Calculated properties

Compound & System & Theory & Remark & FS segregation energy with the solute in its most stable site on either fracture surface, substitutional site in bulk W as zero (negative = bound) [eV] \\
\hline
silicon solute at the Σ5 (310)[001] coincidence-site-lattice symmetric tilt boundary in bcc tungsten & one impurity atom per 0.79 nm² & r2SCAN & not checked against measurements & -2.77 \\